* breakup of surface-bound HCOOH into adsorbed HCO and OH fragments on the (0001) face of ruthenium already carrying 4.9 C2H5 per square nanometer, simulation cell of 1.02 nm² in the surface plane: r2SCAN+rVV10//rev-vdW-DF2 (remark: the same calculation in rev-vdW-DF2 missed its lab check on clean surfaces' barriers; the layer has a lower arrangement that the search missed; the search may have missed a lower arrangement of the layer) ETS − EIS, with the adsorbed reactant as initial state 0.25 eV, Ea,rev (from separately adsorbed products) 0.66 eV, ΔETS relative to the clean surface (gas-phase reference for both) 0.16 eV
* polar o-phase of Hf0.5Zr0.5O2 (Pca2₁), Hf16Zr16O64 SQS (one configuration), (011) film strained biaxially by 0%, collective polarization reversal with role reversal of polar and spacer layers: LDA (remark: not checked against measurements) ferroelectric switching barrier 60.0 meV per formula unit, spontaneous polarisation along c, taken as half the switched charge 56.6 μC/cm2
* hafnium zirconate in Pc, monoclinic, Si-for-Hf substitution complexed with a Si-for-Hf substitution, polar orthorhombic phase, Hf and Zr in alternate (001) planes, charge -1, spin 1/2, about C1 symmetry, nucleus: Hf with 7 O at 2.10 to 2.24 Å, 3.68 Å from the atom with the most spin: HSE06 (remark: this charge is never the stable one) Voronoi atomic spin population ρ 0.007 electrons, atomic d spin population ρd (PAW sphere) 0.006 electrons
* Ga-Zn-O in the amorphous phase (Ga:Zn at. ratio 2:1), Zn atom (bonded to 4 O; 3.16 Å from the defect) at an O vacancy (charge +2; the missing O was bonded to 2 Ga and 1 Zn; nearest metals Ga at 1.9 Å, Ga at 2.0 Å, Zn at 2.0 Å, Zn at 3.2 Å and Ga at 3.3 Å): HSE06 on r2SCAN geometries (remark: such values missed their lab check; a learned potential made the glass; includes a lasting rearrangement of the glass) C_Q(⁶⁷Zn) -29.4 MHz
* glassy Ga2O3, O atom (bonded to 3 Ga; 2.55 Å from the defect) at an O vacancy (charge +2; the missing O was bonded to 3 Ga; nearest metals Ga at 2.4 Å, Ga at 2.5 Å, Ga at 2.7 Å, Ga at 3.1 Å and Ga at 3.7 Å): r2SCAN (remark: not checked against measurements; a learned potential made the glass; includes a lasting rearrangement of the glass; without the cell's charged background, about 0.2 eV higher per unit of positive charge; with the core hole its sign may differ) O 1s binding energy shift in the initial-state approximation, relative to the O mean in the pristine film 0.74 eV, initial-state oxygen 1s core-electron binding energy minus that of the same atom without the defect 0.61 eV
* Si(111):H (1 H per top Si) after H → I exchange at 7.8 sites/nm², recoil ejection of I from the surface, outermost I atom with 1 I-Si bond to the surface, 3.238 eV recoil along the outward surface normal, 1.15 nm² cell, 0 K, single trajectory: r2SCAN molecular dynamics local moment μ_I (within atomic spheres, t = 23.68 fs) 0.00 μ_B, local moment μ_I (within atomic spheres, t = 51.5 fs) 0.00 μ_B, local moment μ_I (within atomic spheres, t = 87.27 fs) 0.19 μ_B, local moment μ_I (within atomic spheres, t = 131 fs) 0.37 μ_B, local moment μ_I (within atomic spheres, t = 178.69 fs) 0.32 μ_B
* gaseous AlBr3(thf), name: tribromo(tetrahydrofuran)aluminium: binary-encounter-Bethe (BEB) theory on Hartree-Fock orbitals with an ωB97M-V threshold (remark: this method missed its lab check) σ_max (total electron-impact ionization) 24.7 Å²
* gas-phase reaction Pt(CH3)(NH2)(CO)2 + NH3 → Pt(NH2)2(CO)2 + CH4: PW6B95-D3(BJ)//ωB97X-D3(BJ) (remark: the same calculation in ωB97M-V missed its lab check on activation energies) enthalpy of activation at 298 K (singlet pathway, from separated reactants) 208.3 kJ mol⁻¹
* (010)-oriented YF3 surface, reaction Y* + F* + SiBr4(g) → YBr* + SiFBr3(g) at a top Y atom (originally bonded to 8 F), lateral cell area of 1.66 nm²: RPBE//r2SCAN+rVV10 (remark: not checked against measurements) energy change on ligand uptake -0.13 eV
* Ga-Zn-O in the amorphous phase (Ga:Zn at. ratio 1:1), O atom (bonded to 4 Zn; 3.50 Å from the defect) at interstitial H (charge -1; as a hydroxyl; nearest metals Zn at 2.6 Å, Ga at 2.6 Å, Zn at 2.7 Å, Zn at 2.8 Å and Ga at 2.9 Å): r2SCAN (remark: such values missed their lab check; a learned potential made the glass; metals trap two of the electrons) NQCC C_Q for ¹⁷O -0.70 MHz, EFG asymmetry parameter η 0.23
* Al2SiO5/GaN(0001) interface with a nearby oxygen vacancy, 5.0 Å into the amorphous Al2SiO5 from interface 1, the Ga face, (0001), of GaN against Al2SiO5, total charge 0, reaction: the O vacancy + H2 → 2 H on its cations: RPBE (remark: one path at one site in one model; may include a change elsewhere in the stack; not checked against measurements) forward energy barrier 1.70 eV, reverse energy barrier 2.19 eV, ΔE = E_final − E_initial -0.49 eV
* gas-phase reaction ScBr3 + CH3OH → Sc(CH3O)Br2 + HBr: ωB97X-D3(BJ) reaction entropy change ΔS at 298 K and a pressure of 1 bar -2.3 J/(mol K)
* F-terminated α-Al2O3(0001) (15.3 F/nm²), ligand transfer F* + Al(C2H5)3 → C2H5* + AlF(C2H5)2, which hands C2H5 to a top Al atom (originally bonded to 3 O and 3 F), lateral cell area of 1.37 nm²: rev-vdW-DF2//r2SCAN+rVV10 (remark: r2SCAN+rVV10 missed its lab check on barriers; a surface atom is also pulled from its site; the product has a lower form) effective barrier including desorption, defined as the largest rise from any state to a later state 2.23 eV
* molybdenum monophosphide in P-6m2, hexagonal, solute K atoms, Δμi ≤ 0 and vacancy E_f ≥ 0 as the only bounds on the rich limits, no limits from other compounds: optB86b-vdW on r2SCAN geometries (remark: the same calculation in r2SCAN missed its lab check; this route is in doubt) activation energy for Mo-vacancy-mediated diffusion at equilibrium under Mo-rich conditions, referenced to the most stable site 5.73 eV, equilibrium activation energy Q for diffusion via Mo vacancies in the P-rich limit, measured from its lowest-energy site 4.36 eV
* (101) surface of α-cristobalite SiO2 with a single-silanol density of 4.9 nm⁻², O atom (in C4H10GaO3; bonded to O and Ga; accepting an H bond from O) of the adsorbed product of the step O-GaEt2* + O3 → O-GaEt(OOOEt)* (earlier: GaEt3 binds at O-H and loses Et as C2H6), adsorbate coverage of 0.61 per nm²: r2SCAN ΔSCF on r2SCAN+rVV10 geometries (remark: not checked against measurements; the product may have lower forms) BE(O 1s) − BE(O 1s, O bonded to O in O3 gas) -4.09 eV, O 1s initial-state shift vs O bound to O in gaseous O3 -2.00 eV, O 1s binding-energy shift due to final-state effects (relative to O bonded to O in O3 gas) -2.09 eV
* wurtzite AlN in P63mc, Hf on Al's site next to Si on Al's site, in its lowest form at each charge: HSE06 (remark: not checked against measurements) relaxation volume ΔV_rel of the 0 charge state 7.8 Å^3, slope of the defect formation energy versus biaxial strain in the (001) plane (tensile positive) for charge state 0 -138 meV/%, strain derivative of the defect formation energy for uniaxial stress along [100] (tensile strain positive), charge state 0, minimum over defect orientations -75 meV/%, highest slope of formation energy vs. tensile strain among defect orientations, uniaxial stress along [100], charge 0 -17 meV/%
* uncovered (110) face of tungsten, surface W atom (bonded to H and 10 W; level with the adsorbate-free surface's top heavy atom; one of 2 alike) beside the adsorbed product of the step OH* → O* + H* (earlier: OH is adsorbed alone), adsorbate coverage of 0.88 per nm²: r2SCAN on r2SCAN+rVV10 geometries (remark: the product may have lower forms) Bader charge on W in the ground state 0.10 e, final-state Bader charge of W, including the core-hole charge -0.46 e
* first transition state in the aqueous cleavage of the Si-O bond of Si(OH)3-OPO(OH)2 (a cluster model of phosphosilicate glass) by HF with H3PO4, 3 further explicit waters, etchant at 1 mol/L, its parts already together, associative path; at this point: Si-F forms and 2 H transfers: ωB97M-V/SMD//B3LYP-D4 Si-O Wiberg bond order (bond to the leaving group) 0.66, intrinsic atomic orbital (IAO) charge on the Si center 1.93 e, net atomic charge of the leaving O from IAO population analysis -0.98 e, forming-bond Si–F Wiberg index 0.23
* bixbyite indium sesquioxide in Ia-3, cubic, In vacancy complexed with a Mg-for-In substitution, 6-fold O-coordinated In site (mean distance 2.18 Å) and 6-fold O-coordinated In site (mean distance 2.19 Å), total magnetic moment 4 μB for q = +2 and 3 μB for q = +1: r2SCAN (remark: the same atoms are lower as another defect; one charge would lose its carrier to a band) ΔQ in the one-dimensional configuration coordinate diagram (+2/+1) 1.90 amu^½ Å, maximum atomic displacement between charge states +2 and +1 0.13 Å
* In-Zn-O in the amorphous phase (In:Zn at. ratio 5:1), Zn atom (bonded to 4 O; 2.55 Å from the defect) at interstitial H (charge -1; as a hydroxyl; nearest metals Zn at 2.5 Å, Zn at 2.7 Å, In at 2.8 Å, In at 2.8 Å and In at 2.9 Å): r2SCAN (remark: such values missed their lab check; a learned potential made the glass; it may ionize in a larger cell; metals trap two of the electrons, and in HSE06 such forms are almost never as stable as charge +1) C_Q(⁶⁷Zn) -21.7 MHz, EFG asymmetry parameter η 0.77
* Hf-doped rocksalt Zn0.67Mg0.33O with Hf on 4.17% of cation sites and charge-compensating cation vacancies on 4.17%, 0 GPa, Zn28Mg16Hf2O48 quasirandom supercell, single configuration: r2SCAN+rVV10 effective coordination number of zinc 5.7, average length of bonds to Zn 2.112 Å, effective coordination number of magnesium 5.9, average length of bonds to Mg 2.105 Å, effective coordination number of hafnium 5.8, average length of bonds to Hf 2.088 Å
* amorphous In-Ga oxide (In:Ga = 3:1), O atom (bonded to 2 In and 2 Ga; 3.45 Å from the defect) at interstitial H (charge -1; as a hydroxyl; nearest metals In at 2.5 Å, Ga at 2.7 Å, In at 2.8 Å, In at 2.8 Å and In at 3.1 Å): r2SCAN (remark: not checked against measurements; a learned potential made the glass; metals trap two of the electrons, and in HSE06 such forms are almost never as stable as charge +1; without the cell's charged background, about 0.2 eV higher per unit of positive charge; with the core hole its sign may differ) O 1s binding energy shift in the initial-state approximation, relative to the O mean in the pristine film 0.12 eV, initial-state oxygen 1s core-electron binding energy minus that of the same atom without the defect -0.03 eV
* solid Pt(C11H21N2)(allyl) (C11H21N2 has SMILES CC(=CC(C)=NC(C)C)[N-]C(C)C), molecular solid, P21/c, 4 f.u. per primitive cell, assumed isostructural with the palladium analogue: rev-vdW-DF2 Pt-N bond length (avg.) 2.086 Å, Pt-C bond length (avg.) 2.147 Å, closest intermolecular C···H contact 2.70 Å, shortest intermolecular H···H distance 2.18 Å, closest intermolecular N···H contact 2.75 Å, shortest intermolecular Pt···Pt distance 4.22 Å
* monoclinic zirconium oxide in P2_1/c, monoclinic, N-for-O substitution complexed with a Mg-for-Zr substitution, lowest-energy configuration for each charge state: DD-r2SCAN (remark: its two charges lie on unlike sites or axes; not checked against measurements) trap level Et − Ev (+/0) 2.55 eV, pressure coefficient of ε(+1/0) − EV -5 meV/GPa, pressure dependence of the (+1/0) level depth below EC, d(EC − ET)/dP 6 meV/GPa
* hydroxylated w-ZnO(10-10), 3.0 OH_t + 3.0 OH_b + 3.0 H2O per nm², Si atom (in Cl5Si2; bonded to 3 Cl and Si) of the adsorbed product of the step O-H* + Si2Cl6 → O-Si(SiCl3)Cl2* + HCl (SiCl3 = trichlorosilyl), adsorbate coverage of 0.75 per nm²: r2SCAN+rVV10 (remark: the product may have lower forms) length of the shortest silicon–chlorine bond 2.03 Å, longest Si–Cl bond length 2.06 Å, d(Si–Si) 2.33 Å, Δz above the uppermost heavy atom of the adsorbate-free surface 2.6 Å
* short-circuited W(110)/Pca2_1-ZrO2(001)/W(110) heterostructure, 8 cation planes thick, bcc W strained to fit the film, abrupt single-domain model, polarization counted from cubic fluorite, with 1 O removed for each outermost cation at its top interface: LDA on r2SCAN+rVV10 geometries (remark: not checked against measurements; such voltages were far off in lab checks, mostly with the wrong sign) built-in bias from the top-minus-bottom electron barrier difference at zero electric displacement -0.70 V
* α-germanium, C–vacancy pair, at the experimental lattice parameters, charge state -2, C_3v symmetry: r2SCAN ⟨d(C–Ge)⟩ (defect C, 3 neighbors, 64-site cell, 1 k-point) 1.993 Å, net integrated spin magnetization 2 μ_B
* CCCHCHCC adsorbed on the Rh (100) facet: rev-vdW-DF2 (remark: this method missed its lab check) formation energy ΔEf with respect to gaseous CH4 and H2 5.96 eV
* amorphous mixed oxide of indium, gallium and zinc in the atomic proportions 1:3:6, O vacancy holding one H (charge 0; as H on metal; the missing O was bonded to 1 In, 1 Ga and 1 Zn; nearest metals Ga at 2.1 Å, Zn at 2.2 Å, In at 2.2 Å, Zn at 3.3 Å and Zn at 3.5 Å): LAK on r2SCAN geometries (remark: not checked against measurements; a learned potential made the glass; it may ionize in a larger cell; this form is never the stable one in HSE06) standard deviation σ of the entire In, Ga and H hyperfine pattern in ESR 159.3 mT, standard deviation of the full EPR spectrum due to In, Ga and H hyperfine splittings excluding the largest-contributing nucleus 19.5 mT, fractional spin participation ratio in a supercell of approximately 150 atoms 0.024
* monoclinic hafnium dioxide in P2_1/c, monoclinic, Sr-for-Hf substitution complexed with a Sn-for-Hf substitution, charge -1, spin 1/2, about C1 symmetry, nucleus: Sr with 7 O at 2.27 to 2.52 Å, part of the defect, 4.45 Å from the atom with the most spin: HSE06 (remark: this charge is never the stable one; the isotropic part lacks core polarization) isotropic ⁸⁷Sr hyperfine coupling constant -11.7 MHz, axial hyperfine constant b(⁸⁷Sr) (with A∥ = a + 2b) -3.47 MHz
* In-Zn-O in the amorphous phase (In:Zn at. ratio 1:1), O atom (bonded to 2 In and 2 Zn; 3.80 Å from the defect) at interstitial H (charge -1; as a hydroxyl; nearest metals Zn at 2.3 Å, In at 2.5 Å, Zn at 2.5 Å, Zn at 2.7 Å and In at 3.0 Å): r2SCAN (remark: not checked against measurements; a learned potential made the glass; it may ionize in a larger cell; metals trap two of the electrons, and in HSE06 such forms are almost never as stable as charge +1; includes a lasting rearrangement of the glass; without the cell's charged background, about 0.2 eV higher per unit of positive charge; with the core hole its sign may differ) O 1s binding energy shift in the initial-state approximation, relative to the O mean in the pristine film -0.17 eV, initial-state oxygen 1s core-electron binding energy minus that of the same atom without the defect 0.05 eV
* Nb substituted for one Ti atom 4.2 Å below the TiN(100) surface: BEEF-vdW on rescaled rev-vdW-DF2 geometries (remark: the same calculation in rev-vdW-DF2 missed its lab check on pure metals; run without spin, though it may be magnetic) formation energy of substitutional Nb on the Ti site (referenced to the elemental solids) 1.50 eV